Computed values

DFT (r2SCAN) run on CaCu2O3 (Pmmn) finished: transport spin polarization for the optimal current direction = 0.0 %, largest altermagnetic band splitting = 0.00 eV, avg. altermagnetic splitting ΔE_avg = 0.000 eV
DFT (r2SCAN) run on PbCuO3 (Cc) finished: transport spin polarization for the optimal current direction = 0.0 %, largest altermagnetic band splitting = 0.00 eV, avg. altermagnetic splitting ΔE_avg = 0.000 eV, stabilization energy of the best altermagnetic state over the best non-altermagnetic state = -21.3 meV per magnetic atom
DFT (r2SCAN) run on BaSrCeFeO6 (I-4m2) finished: transport spin polarization for the optimal current direction = 0.0 %, largest altermagnetic band splitting = 0.00 eV, avg. altermagnetic splitting ΔE_avg = 0.000 eV
r2SCAN+U run on Na2CoO3 (Cmc2_1) finished: transport spin polarization for the optimal current direction = 0.0 %, largest altermagnetic band splitting = 0.00 eV, avg. altermagnetic splitting ΔE_avg = 0.000 eV, stabilization energy of the best altermagnetic state over the best non-altermagnetic state = 0.0 meV per magnetic atom
DFT (r2SCAN) run on NaCrH4 (P2_1/c) finished: transport spin polarization for the optimal current direction = 0.0 %, largest altermagnetic band splitting = 0.00 eV, avg. altermagnetic splitting ΔE_avg = 0.000 eV, stabilization energy of the best altermagnetic state over the best non-altermagnetic state = -2.6 meV per magnetic atom
DFT (r2SCAN) run on BaNiO2 (Cmcm) finished: transport spin polarization for the optimal current direction = 0.0 %, largest altermagnetic band splitting = 0.00 eV, avg. altermagnetic splitting ΔE_avg = 0.000 eV
r2SCAN+U run on LiVSi2O6 (C2/c) finished: transport spin polarization for the optimal current direction = 0.0 %, largest altermagnetic band splitting = 0.00 eV, avg. altermagnetic splitting ΔE_avg = 0.000 eV
DFT (r2SCAN) run on Fe2O(AsO4) (I4_1/amd) finished: transport spin polarization for the optimal current direction = 85 %, largest altermagnetic band splitting = 0.67 eV, avg. altermagnetic splitting ΔE_avg = 0.180 eV
DFT (r2SCAN) run on CaIrO4 (P2_1/c) finished: transport spin polarization for the optimal current direction = 0.0 %, largest altermagnetic band splitting = 0.00 eV, avg. altermagnetic splitting ΔE_avg = 0.000 eV, stabilization energy of the best altermagnetic state over the best non-altermagnetic state = -12.7 meV per magnetic atom
DFT (r2SCAN) run on Cr2H2F3 (C2/c) finished: transport spin polarization for the optimal current direction = 0.0 %, largest altermagnetic band splitting = 0.00 eV, avg. altermagnetic splitting ΔE_avg = 0.000 eV, stabilization energy of the best altermagnetic state over the best non-altermagnetic state = -17.8 meV per magnetic atom
r2SCAN+U run on CaFeO2 (I4_1/amd) finished: transport spin polarization for the optimal current direction = 0.0 %, largest altermagnetic band splitting = 0.00 eV, avg. altermagnetic splitting ΔE_avg = 0.000 eV, stabilization energy of the best altermagnetic state over the best non-altermagnetic state = -1.1 meV per magnetic atom
r2SCAN+U run on CsSnVF6 (Imma) finished: transport spin polarization for the optimal current direction = 0.0 %, largest altermagnetic band splitting = 0.00 eV, avg. altermagnetic splitting ΔE_avg = 0.000 eV, stabilization energy of the best altermagnetic state over the best non-altermagnetic state = -0.4 meV per magnetic atom
r2SCAN+U run on Mg2ScCr3O8 (C2) finished: transport spin polarization for the optimal current direction = 0.0 %, largest altermagnetic band splitting = 0.00 eV, avg. altermagnetic splitting ΔE_avg = 0.000 eV, stabilization energy of the best altermagnetic state over the best non-altermagnetic state = -1.2 meV per magnetic atom
DFT (r2SCAN) run on Mg2Ru3TaO12 (I4_1md) finished: transport spin polarization for the optimal current direction = 0.0 %, largest altermagnetic band splitting = 0.00 eV, avg. altermagnetic splitting ΔE_avg = 0.000 eV, stabilization energy of the best altermagnetic state over the best non-altermagnetic state = -1.6 meV per magnetic atom
r2SCAN+U run on Fe(OH)Cl (Cc) finished: transport spin polarization for the optimal current direction = 0.0 %, largest altermagnetic band splitting = 0.00 eV, avg. altermagnetic splitting ΔE_avg = 0.000 eV, stabilization energy of the best altermagnetic state over the best non-altermagnetic state = -0.4 meV per magnetic atom
r2SCAN+U run on MnF3 (manganic fluoride) (C2/c) finished: transport spin polarization for the optimal current direction = 0.0 %, largest altermagnetic band splitting = 0.00 eV, avg. altermagnetic splitting ΔE_avg = 0.000 eV, stabilization energy of the best altermagnetic state over the best non-altermagnetic state = -57.7 meV per magnetic atom
DFT (r2SCAN) run on FeWN2 (P63/mmc) finished: transport spin polarization for the optimal current direction = 0.0 %, largest altermagnetic band splitting = 0.33 eV, avg. altermagnetic splitting ΔE_avg = 0.031 eV, stabilization energy of the best altermagnetic state over the best non-altermagnetic state = 14.8 meV per magnetic atom
DFT (r2SCAN) run on LiNiH3 (Pm-3m) finished: transport spin polarization for the optimal current direction = 0.0 %, largest altermagnetic band splitting = 0.00 eV, avg. altermagnetic splitting ΔE_avg = 0.000 eV
DFT (r2SCAN) run on marcasite-type nickel diselenide finished: transport spin polarization for the optimal current direction = 0.0 %, largest altermagnetic band splitting = 0.00 eV, avg. altermagnetic splitting ΔE_avg = 0.000 eV, stabilization energy of the best altermagnetic state over the best non-altermagnetic state = -26.1 meV per magnetic atom
r2SCAN+U run on FeCr2Cl6 (Pnnm) finished: transport spin polarization for the optimal current direction = 0.0 %, largest altermagnetic band splitting = 0.00 eV, avg. altermagnetic splitting ΔE_avg = 0.000 eV, stabilization energy of the best altermagnetic state over the best non-altermagnetic state = -6.9 meV per magnetic atom
r2SCAN+rVV10 run on CsYMnTe3 (Cmcm) finished: transport spin polarization for the optimal current direction = 0.0 %, largest altermagnetic band splitting = 0.00 eV, avg. altermagnetic splitting ΔE_avg = 0.000 eV
r2SCAN+U run on NaMnCrF6 (P4_2nm) finished: transport spin polarization for the optimal current direction = 0.0 %, largest altermagnetic band splitting = 0.00 eV, avg. altermagnetic splitting ΔE_avg = 0.000 eV, stabilization energy of the best altermagnetic state over the best non-altermagnetic state = -3.4 meV per magnetic atom
r2SCAN+rVV10 run on hauerite (manganese disulphide) finished: transport spin polarization for the optimal current direction = 0.0 %, largest altermagnetic band splitting = 0.00 eV, avg. altermagnetic splitting ΔE_avg = 0.000 eV, stabilization energy of the best altermagnetic state over the best non-altermagnetic state = -4.9 meV per magnetic atom
r2SCAN+U run on Fe4SiO5(PO4)F (Pmn2_1) finished: transport spin polarization for the optimal current direction = 0.0 %, largest altermagnetic band splitting = 0.00 eV, avg. altermagnetic splitting ΔE_avg = 0.000 eV, stabilization energy of the best altermagnetic state over the best non-altermagnetic state = -4.9 meV per magnetic atom
r2SCAN+U run on MgMnGe2O6 (C2/c) finished: transport spin polarization for the optimal current direction = 0.0 %, largest altermagnetic band splitting = 0.00 eV, avg. altermagnetic splitting ΔE_avg = 0.000 eV
DFT (r2SCAN) run on Li2CuCrO4 (Imma) finished: transport spin polarization for the optimal current direction = 0.0 %, largest altermagnetic band splitting = 0.00 eV, avg. altermagnetic splitting ΔE_avg = 0.000 eV, stabilization energy of the best altermagnetic state over the best non-altermagnetic state = -76.2 meV per magnetic atom
r2SCAN+U run on CaNiGe2O6 (C2/c) finished: transport spin polarization for the optimal current direction = 0.0 %, largest altermagnetic band splitting = 0.00 eV, avg. altermagnetic splitting ΔE_avg = 0.000 eV
r2SCAN+U run on FeVSiO5 (C2/c) finished: transport spin polarization for the optimal current direction = 0.0 %, largest altermagnetic band splitting = 0.00 eV, avg. altermagnetic splitting ΔE_avg = 0.000 eV, stabilization energy of the best altermagnetic state over the best non-altermagnetic state = -0.1 meV per magnetic atom
r2SCAN+U run on CuCrO(PO4) (C2/c) finished: transport spin polarization for the optimal current direction = 0.0 %, largest altermagnetic band splitting = 0.00 eV, avg. altermagnetic splitting ΔE_avg = 0.000 eV, stabilization energy of the best altermagnetic state over the best non-altermagnetic state = -3.4 meV per magnetic atom
r2SCAN+U run on Fe2TiO4 (ferrous orthotitanate) (C2/m) finished: transport spin polarization for the optimal current direction = 0.0 %, largest altermagnetic band splitting = 0.00 eV, avg. altermagnetic splitting ΔE_avg = 0.000 eV, stabilization energy of the best altermagnetic state over the best non-altermagnetic state = -8.8 meV per magnetic atom
DFT (r2SCAN) run on MnCoGa4 (P4_2/mmc) finished: transport spin polarization for the optimal current direction = 0.0 %, largest altermagnetic band splitting = 0.00 eV, avg. altermagnetic splitting ΔE_avg = 0.000 eV, stabilization energy of the best altermagnetic state over the best non-altermagnetic state = -131.6 meV per magnetic atom
DFT (r2SCAN) run on KCuF4 (I4/mcm) finished: transport spin polarization for the optimal current direction = 0.0 %, largest altermagnetic band splitting = 0.00 eV, avg. altermagnetic splitting ΔE_avg = 0.000 eV